{"compound": "B2 CoFe", "system": "(110) surface, film thickness 5.9 Å", "method": "SevenNet-0 (machine-learned potential)", "surface energy γ [J/m2]": 2.10}
{"compound": "monoclinic GaAlO3", "space_group": "C2/m", "system": "(001) surface, 16.7 Å film", "method": "SevenNet-l3i5 (machine-learned potential)", "surface energy γ [J/m2]": 1.13}
{"compound": "SrCaSbI", "space_group": "P4/mmm", "system": "(110) surface, film thickness 13.2 Å", "method": "DFT-PBEsol", "surface energy γ [J/m2]": 0.28}
{"compound": "Mg3Sc", "space_group": "Pm-3m", "system": "(111) surface, film thickness 10.3 Å", "method": "DFT-r2SCAN", "remark": "doubtful: it includes the strain energy of another functional's geometry", "surface energy γ [J/m2]": 0.94}